compound; space group; method; width of the hyperbolic frequency range [eV]; average imaginary part of the interband relative permittivity (800–2500 nm)
Ca₃Pd₇Ge₄; C2/m, #12; DFT (r2SCAN); 0.00; 42
Ba₂Pt₆CuSi; R3̄m, #166; DFT (r2SCAN); 0.00; 32
Co₂Rh₃; C2/m, #12; DFT (r2SCAN); 0.00; 80
Mg₄ZrTa₃N₈; R3̄m, #166; DFT (r2SCAN); 0.75; 2.6
CaCu₂In; Pmma, #51; DFT (r2SCAN); 0.00; 36
Ba₂GaSn₂; Amm2, #38; DFT (r2SCAN); 0.00; 18
ZrNb₂W; P4/mmm, #123; DFT (r2SCAN); 0.00; 38
Sr2RhZn2; C2/m; DFT (r2SCAN); 0.00; 33
PdAgAl₂; P4/mmm, #123; DFT (r2SCAN); 0.00; 9.9
La₂MgPd₂; P4/mbm, #127; DFT (r2SCAN); 0.00; 39
PdCu₆Zn₂; Immm, #71; DFT (r2SCAN); 0.00; 31
Fe₃B; Cmcm, #63; DFT (r2SCAN); 0.00; 35
Y₂PSe; R3̄m, #166; DFT (r2SCAN); 0.14; 3.6
TiAgAu₂; P4/mmm, #123; DFT (r2SCAN); 0.00; 36
Sr₃CaAl₈; P3m1, #156; DFT (r2SCAN); 0.00; 42
Ca₂Ni₆SiP; R3̄m, #166; DFT (r2SCAN); 0.00; 31